MACE-MPA-0 (machine-learned potential) predicts that NiNb2Si2 (C2/m) has a bulk modulus B0 of 217 GPa.